Simulation summary

* amorphous-phase InGaZnO4, O atom (bonded to 1 In, 2 Ga and 1 Zn at 1.87 to 2.17 Å), quenched sample no. 4, free of defects: LAK on r2SCAN geometries (remark: such values missed their lab check; a learned potential made the glass) nuclear quadrupole coupling constant C_Q of ¹⁷O 3.29 MHz